Computed values

Zr<sub>3</sub>AsN<sub>3</sub>(2-1-12) surface in P-31m / DFT-r2SCAN / E<sub>vac</sub> − E<sub>F</sub>: 4.57 eV
RhPd<sub>3</sub>ZnIn<sub>3</sub>(201) surface in P4/nmm / DFT-r2SCAN / E<sub>vac</sub> − E<sub>F</sub>: 4.52 eV
HfTe<sub>5</sub>(010) surface in Cmcm / r2SCAN+rVV10 / E<sub>vac</sub> − E<sub>F</sub>: 4.52 eV
MoPt2-type WPt<sub>2</sub>(001) surface / DFT-r2SCAN / E<sub>vac</sub> − E<sub>F</sub>: 5.52 eV
Ti<sub>2</sub>Fe<sub>4</sub>GeSi(112) surface in P4/mmm, no spin / DFT-PBEsol / E<sub>vac</sub> − E<sub>F</sub>: 4.50 eV
MnAlSi in P4/nmm, (111) surface / DFT-r2SCAN / E<sub>vac</sub> − E<sub>F</sub>: 4.45 eV
W<sub>2</sub>OsN(0001) surface in P-6m2 / DFT-PBEsol / E<sub>vac</sub> − E<sub>F</sub>: 5.78 eV
LiTa<sub>3</sub>Ru<sub>4</sub>(314) surface in I4/mmm / DFT-r2SCAN / E<sub>vac</sub> − E<sub>F</sub>: 3.85 eV
Ti3Ru6AlSi2 in Immm, (100) surface / DFT-r2SCAN / E<sub>vac</sub> − E<sub>F</sub>: 4.44 eV
La3V2N6 in I4/mmm, (001) surface / DFT-r2SCAN / E<sub>vac</sub> − E<sub>F</sub>: 1.84 eV
TiNiCu<sub>2</sub>(112) surface in I4/mmm, no spin / DFT-r2SCAN / E<sub>vac</sub> − E<sub>F</sub>: 4.74 eV
WRu<sub>2</sub>Os(001) surface in Cmcm / DFT-r2SCAN / E<sub>vac</sub> − E<sub>F</sub>: 4.77 eV
Fe4Co in I4/mmm, (215) surface / DFT-r2SCAN / E<sub>vac</sub> − E<sub>F</sub>: 4.13 eV
CsZr<sub>4</sub>N<sub>5</sub>(0001) surface in R-3m / DFT-PBEsol / E<sub>vac</sub> − E<sub>F</sub>: 1.95 eV
TaNiB2 in Cmcm, (131) surface / DFT-r2SCAN / E<sub>vac</sub> − E<sub>F</sub>: 4.77 eV
TaW3N6 in Pmn21, (010) surface / DFT-r2SCAN / E<sub>vac</sub> − E<sub>F</sub>: 7.29 eV